DFT results

compound	space group	system	functional	remark	result
ZB gallium arsenide	-	complex of a Zn dopant on a Ga site and a B dopant on a Ga site, charge -1, Cs symmetry, local vibrational mode: the highest of 3	r2SCAN	-	harmonic wavenumber 510 cm-1; harmonic mode frequency ω (64-site supercell, Brillouin zone sampled at one point) 523 cm-1; harmonic LVM frequency for ¹⁰B instead of ¹¹B at the defect B site 533 cm-1
near-interfacial O_i defect in an a-La2O3/a-SiO2 stack	-	charge-dependent bonding (+2: 3 La + 1 O, -2: 4 La), 5.3 Å within a-La2O3 from interface 1	HSE06	one site in one model; the defect moves or rebonds away from this site	M_tot (spin) for charge state -2 0.00 μB; d(O–La), shortest bond of the O atom, q = -2 2.335 Å; IAO charge on the oxygen atom (q = -2) -0.73 e
IrCl(CO)3 on the Si-terminated IrSi(011) surface (axes b < a < c) with a precoverage of 19.1 Ir per nm²	-	A = 1.57 nm²	optB88-vdW//rev-vdW-DF2	the same calculation in rev-vdW-DF2 missed its lab check on clean surfaces; an adsorbed state may be short-lived; it may split as it lands	adsorption energy E_ads (negative = bound) -3.52 eV
HZO	#7	complex of the O vacancy and a Sc dopant on a Hf site, polar orthorhombic phase, Hf and Zr in alternate (001) planes, charge +2, spin 1/2, on the O site with 2 Hf and 1 Zr at a mean 2.11 Å, about C1 symmetry, nucleus: O with 2 Zr at 2.02 to 2.30 Å and 1 Hf at 2.11 Å, 2.54 Å from the atom with the most spin	PBEsol on HSE06 geometries	the sign means little, as η is near 1	¹⁷O C_Q 1.96 MHz
amorphous In-Zn oxide (In:Zn = 5:1)	-	In atom (bonded to 5 O; to 6 O without the defect; 2.80 Å from the defect) at an O vacancy (charge 0; the missing O was bonded to 3 In; nearest metals In at 1.5 Å, In at 1.9 Å, In at 2.7 Å, In at 2.8 Å and Zn at 2.9 Å)	r2SCAN	not checked against measurements; a learned potential made the glass; with the core hole its sign may differ	initial-state In 1s core-level shift (CLS) from the mean In binding energy in the defect-free film 0.62 eV; initial-state indium 1s core-electron binding energy minus that of the same atom without the defect 0.66 eV
amorphous InGaZnO4	-	O atom (bonded to 1 In and 2 Ga; 2.65 Å from the defect) at an O vacancy holding one H (charge -1; as H on metal; the missing O was bonded to 1 In, 2 Ga and 1 Zn; nearest metals Ga at 1.5 Å, Zn at 1.7 Å, In at 2.4 Å, Ga at 2.5 Å and Ga at 2.9 Å)	r2SCAN	not checked against measurements; a learned potential made the glass; it may ionize in a larger cell; metals trap two of the electrons, and in HSE06 such forms are almost never as stable as charge +1; without the cell's charged background, about 0.2 eV higher per unit of positive charge; with the core hole its sign may differ	initial-state O 1s core-level shift (CLS) from the mean O binding energy in the defect-free film 0.24 eV; initial-state oxygen 1s core-electron binding energy minus that of the same atom without the defect 0.00 eV
silicon (100) surface in the 2×1 reconstruction with one fluorine atom at each end of every dimer	-	etch step F2(g) → F (on a further Si) + F (on the site's own Si), with the surface's Si-Si (the named bond) parted (the first reaction of F2 near the Si-Si back bond of (*O)(*Si)(*SiF)SiF; O inserted in one of its back bonds), in-plane cell area of 1.18 nm²	r2SCAN+rVV10	-	change in the slab's outward dipole per simulation cell from the unreacted surface to the products before desorption -0.01 e Å
a-InZnO (In:Zn = 1:2)	-	Zn atom (with a share of the trapped electrons; neighbours O at 1.95, 2.01 and 2.05 Å; nearest metal In at 2.56 Å; 4.64 Å from the defect) at interstitial H (charge -1; as a hydroxyl; nearest metals Zn at 2.5 Å, Zn at 2.7 Å, In at 2.8 Å, Zn at 2.8 Å and In at 3.1 Å)	HSE06 on r2SCAN geometries	such values missed their lab check; a learned potential made the glass; it may ionize in a larger cell; metals trap two of the electrons, and in HSE06 such forms are almost never as stable as charge +1; includes a lasting rearrangement of the glass	nuclear quadrupole coupling constant C_Q of ⁶⁷Zn -21.0 MHz; EFG asymmetry parameter η 0.46
bare Ge(100), with buckled dimers (p(2×2))	-	surface Ge atom (bonded to 3 Ge, and to Cl of the adsorbate; 0.6 Å below the adsorbate-free surface's top heavy atom; one of 2 alike) beside the adsorbed product of the step TiCl4 → TiCl3* + Cl*, coverage 0.78 per nm²	PBEsol ΔSCF on r2SCAN+rVV10 geometries	its lab check passed, but had no case like this; a 3p hole stands in for the 3d one; the product may have lower forms	BE(Ge 3d5/2) relative to E_vac of the surface prior to adsorption (single-line experimental calibration) 34.18 eV; E_B(Ge 3d5/2) − E_B(substrate Ge 3d5/2) 0.36 eV
CH3* + SiI3* formation from SiI3CH3* on the (210) plane of HfSi with a terminating Si layer (unit cell edges b < c < a)	-	-	RPBE//rev-vdW-DF2	an adsorbate has partly split; it probably has a faster way to split; only an estimate, as no saddle converged	intrinsic activation energy of the surface step, from the adsorbed reactant 1.05 eV
non-crystalline Ga2O3	-	Ga atom (bonded to 5 O; to 4 O without the defect; 2.59 Å from the defect) at interstitial H (charge -1; as a hydroxyl; nearest metals Ga at 2.4 Å, Ga at 2.6 Å, Ga at 2.6 Å, Ga at 2.7 Å and Ga at 2.8 Å)	r2SCAN	such values missed their lab check; a learned potential made the glass; metals trap two of the electrons; includes a lasting rearrangement of the glass	⁷¹Ga QCC (C_Q) 17.2 MHz; EFG asymmetry parameter η 0.40
P21/c ZrO2 with 6.25% of the cations replaced by Ga, charge-balanced by O vacancies at 1.56% site concentration	-	film constrained in plane to the (001) net of the polar phase, biaxially strained by +3%, own lowest-energy orientation, alloy modeled by one Zr30Ga2O63 SQS	r2SCAN+rVV10	not checked against measurements; the polar phase is strongly distorted	film energy relative to the polar orthorhombic phase (Pca2_1) film -84.6 meV per formula unit
a-InGaO (In:Ga = 1:5)	-	O atom (bonded to 3 Ga; 2.46 Å from the defect) at an O vacancy holding two H (charge 0; as two H on metals; the missing O was bonded to 3 Ga; nearest metals Ga at 2.0 Å, Ga at 2.1 Å, Ga at 2.5 Å, Ga at 3.4 Å and In at 3.5 Å)	HSE06 on r2SCAN geometries	such values missed their lab check; a learned potential made the glass	¹⁷O QCC (C_Q) 5.23 MHz
H2 on PF3/Mo(110) at a precoverage of 3.6 PF3/nm²	-	A = 1.12 nm²	optB88-vdW//rev-vdW-DF2	the same calculation in rev-vdW-DF2 missed its lab check on clean surfaces; it may split as it lands	adsorption energy E_ads (negative = bound) -0.46 eV
N vacancy with added F near the interface of SiO2 on the polar faces of GaN	-	SiO2/GaN interface 1, gallium-polar (0001) orientation of the GaN, 1.3 Å into the GaN	TASK	one site in one model; a metastable level in HSE06; the same calculation in HSE06 missed its lab check	E(+2/+1) − E_V, with E_V of GaN 1.42 eV
the reaction Al(N(CH3)2)3Cl* → Al(N(CH3)2)2Cl* + N(CH3)2* on Al-terminated Ni2Al3(10-11)	-	-	harmonic transition-state theory on rev-vdW-DF2	this method missed its lab check on barriers	200 °C forward rate constant, log10(k/s⁻¹) 7.9; 300 °C forward rate constant, log10(k/s⁻¹) 8.9; 400 °C forward rate constant, log10(k/s⁻¹) 9.6; common logarithm of the rate constant of the back reaction in s⁻¹ per site, at 300 °C and unit coverages -0.9
rutile titanium dioxide	#136	Os dopant on a Ti site, charge +3, spin 1/2, about D2h symmetry, nucleus: Ti with 6 O at 1.91 to 2.09 Å, 3.64 Å from the atom with the most spin, mean of 4 alike	r2SCAN on HSE06 geometries	not checked against measurements; the sign means little, as η is near 1	C_Q(⁴⁷Ti) -22.8 MHz
amorphous In-Ga-Zn oxide (In:Ga:Zn = 1:3:2)	-	O atom (bonded to 2 In and 1 Ga; 2.89 Å from the defect) at an O vacancy holding one H (charge +1; as H on metal; the missing O was bonded to 2 In, 1 Ga and 1 Zn; nearest metals In at 2.0 Å, Zn at 2.1 Å, In at 2.4 Å, Ga at 3.0 Å and Ga at 3.3 Å)	r2SCAN	not checked against measurements; a learned potential made the glass; without the cell's charged background, about 0.2 eV higher per unit of positive charge; with the core hole its sign may differ	initial-state O 1s core-level shift (CLS) from the mean O binding energy in the defect-free film -0.01 eV; initial-state oxygen 1s core-electron binding energy minus that of the same atom without the defect -0.02 eV
Ru2Al3	#139	suspended (110)-oriented film, 1.31 nm in thickness,, 6-layer slab	PBEsol on rescaled r2SCAN geometries	-	g(E_F), electronic density of states per atom at the Fermi level 0.566 states/(eV atom)
adsorbate-free W (110) facet	-	C atom (in C6H18HfN3; bonded to 3 H and N; one of 6 alike) of the adsorbed product of the step Hf(NMe2)4 → Hf(NMe2)3* + NMe2*, at a coverage of 0.88/nm²	r2SCAN ΔSCF on r2SCAN+rVV10 geometries	not checked against measurements; the product may have lower forms	core-level C 1s binding-energy shift (relative to C bonded to 3 H and N in gaseous Hf(NMe2)4, a mean over 8 such atoms, after adding the adsorbate-free surface's work function) -0.48 eV; initial-state part of the C 1s shift (relative to C bonded to 3 H and N in gaseous Hf(NMe2)4, a mean over 8 such atoms, after adding the adsorbate-free surface's work function) 2.00 eV; final-state (screening) part of the C 1s shift (relative to C bonded to 3 H and N in gaseous Hf(NMe2)4, a mean over 8 such atoms, after adding the adsorbate-free surface's work function) -2.48 eV
TaN(001)/monoclinic HfO2(001)/TaN(001)	-	N atom (bonded to 5 Ta at 2.02 to 2.46 Å; 3.5 Å from the defect's centre; in the electrode's outer plane) at Al on Hf's site (3.2 Å into the monoclinic HfO2(001) from the electrode's outer plane) in a stack	LAK ΔSCF on r2SCAN geometries	atoms' shifts narrowly missed their lab check; one small model of the interface; the stack has a lower, rebuilt form; includes a wider rearrangement of the stack; atoms move off their sites	N 1s XPS peak position in binding energy (E_F = 0, calibrated to one measured peak) 397.64 eV; ΔE_B(N 1s) relative to the electrode-interior average without the defect 0.01 eV
4H-silicon carbide	#186	Mg dopant on a Si site, 4H polytype, charge 0, C3v symmetry, local vibrational mode: the 2nd highest of 3, mostly of atoms other than the defect's Mg, 2-fold degenerate, in a phonon gap	r2SCAN	-	squared amplitude of the normalized mass-weighted eigenvector on a C atom 2.10 Å from the defect Mg 0.29; squared amplitude of the normalized mass-weighted eigenvector on a C atom 2.11 Å from the defect Mg 0.29; fraction of the mode's kinetic energy localized on the defect's Mg atom 0.04; largest single-atom fractional contribution to the kinetic energy of the mode among 4 nearby silicon atoms 0.04; fraction of the mode's kinetic energy on a nearby Si atom (2nd largest contribution among 4 such atoms) 0.04; fraction of the mode's kinetic energy on a nearby Si atom (3rd largest contribution among 4 such atoms) 0.04
the reaction SiH4* → SiH3* + H* on Si-terminated TaSi2(10-12) precovered with 7.9 CH3O per nm²	-	1.53 nm² cell	harmonic transition-state theory on rev-vdW-DF2	this method missed its lab check on clean surfaces' barriers; the layer has a lower arrangement that the search missed; the surface itself rearranges; counts from the reactant's rearranged layer; the top may be too high, as its layer is in a higher form than the reactant's; the search may have missed a lower arrangement of the layer; may include a further rebuilding of the surface; any barrier to entering the layer is left out	decadic logarithm of the reactive sticking coefficient at 300 °C in the absence of blocking by the layer -4.0
pristine Si-O bond near the interface of a monoclinic HfO2(001) layer on amorphous SiO2	-	0.6 Å into the amorphous SiO2 from interface 1, total charge 0, reaction: Si-O + NH3 → Si-NH2 + H-O	r2SCAN	one path at one site in one model; the bonds that change differ from those named; more than one step, with one saddle converged; not checked against measurements	transition-state energy relative to the isolated neutral site and gas-phase NH3 1.39 eV
a 2-atom Bi cluster on bare β-Si3N4(0001)	-	unreacted with the surface	rev-vdW-DF2	the same calculation in r2SCAN+rVV10 missed its lab check; the surface is metastable, as it has a lower form	energy of the heaped or upright form relative to the flat-lying form 3.08 eV
regular O atom near the interface of nitrided SiO2 on the polar faces of 4H-SiC	-	1.0 Å into the amorphous SiO2 from interface 1, the Si face, (0001), of 4H-SiC against nitrided SiO2, total charge +1, reaction: H in a bond of the channel → H on the interface's O	r2SCAN + harmonic transition-state theory	one path at one site in one model; only H's modes are counted; no tunnelling; not checked against measurements	H/D KIE for the forward step at 125 °C 2.7; H/D KIE for the forward step at 400 °C 1.9; KIE (k_H/k_D) of the reverse reaction at 125 °C 4.2; KIE (k_H/k_D) of the reverse reaction at 400 °C 2.4
V_Si near the interface of SiO2 on strain-relaxed Si0.25Ge0.75(001)	-	distance to interface 1 = 0.2 Å, in a-SiO2, nearest neighbors 2 × O, 2 × Si	HISS	one site in one model; the defect moves or rebonds away from this site; includes a wider rearrangement of the stack; not converged with the cell's size; the same calculation in HSE06 missed its lab check	U_eff = E(q+1) + E(q−1) − 2E(q) at q = -1 -0.05 eV
amorphous GeSe2	-	reaction Ge-Se + HBr → Ge-Br + H-Se of one molecule with one Ge-Se bond, at one 2.39 Å bond picked for a low transition state, with the attacked Ge bonded to 4 Se, and the leaving Se to 2 Ge at an angle of 103° to the bond	rev-vdW-DF2 on r2SCAN+rVV10 geometries	barely checked against measurements; a learned potential made the glass; probably about 0.2 eV too low, to judge by coupled cluster on molecules; the highest of 3 saddles; a higher saddle may lie on the way	energy barrier relative to the most stable pre-reaction complex at the bond 0.40 eV
gaseous Mn(CF3)(CO)4⁻	-	anion of: tetracarbonyl(trifluoromethyl)manganese	ωB97M-V//ωB97X-D3(BJ)	-	GS spin multiplicity 2
a-GaZnO (Ga:Zn = 1:2)	-	metal with a share of the trapped electrons at an O vacancy (charge 0)	r2SCAN	such values missed their lab check; a learned potential made the glass; some sites include a lasting rearrangement of the glass	mean absolute ⁶⁷Zn quadrupolar coupling constant C_Q over 24 sites where that atom is Zn 24.5 MHz; smallest absolute ⁶⁷Zn quadrupole coupling constant C_Q among 24 sites occupied by Zn 8.5 MHz; largest absolute ⁶⁷Zn NQCC (C_Q) of 24 sites with Zn in that position 48.5 MHz; ⁶⁷Zn NQCC (C_Q) magnitude scatter (1σ, N = 24 Zn sites) 11.6 MHz; ⟨abs(C_Q)⟩ of ⁶⁷Zn over 4 sites bonded to 2 O 44.0 MHz; ⟨abs(C_Q)⟩ of ⁶⁷Zn over 19 sites bonded to 3 O 20.3 MHz
self-trapped holes (a peroxide at charge +2) in amorphous Ga-Zn oxide (Ga:Zn = 1:5)	-	on atoms within a few Å of an O site at the VBM, initial bond lengths O–Ga 1.89 Å and O–Zn 2.02, 2.08, 2.16 Å	HSE06	a learned potential made the glass; not checked against measurements, and a related check on crystals missed; a single hole may be bound too weakly; one site in one model; includes a lasting rearrangement of the glass; a lower form of another sort isn't counted	transition level ε(1+/2+) measured down from the CBM 0.59 eV; transition level ε(0/1+) measured down from the CBM 2.43 eV; transition level ε(1+/2+) measured from the VBM 1.97 eV; transition level ε(0/1+) measured from the VBM 0.14 eV
Ti substituting for Si at the coincidence interface of Si-terminated CoSi2(111) with Ti(0001)	-	one solute atom per 0.86 nm², matched at 7:12 surface cells, rotated by 10.9°, Ti strained by -2.2% and -2.2%	r2SCAN	this method missed its lab check; an idealized interface, with no sites tried inside the Ti; the partner has distorted; the fracture surfaces are metastable; the host has moments that may be an artifact; the interface was relaxed in a higher electronic state; the conductor would break within itself first	solute-induced change in the work of separation per solute atom in the Rice-Wang model, solute on the CoSi2 side after fracture (negative = embrittling) 0.18 eV; ΔW_sep/A, solute on the CoSi2 fracture surface 0.03 J m-2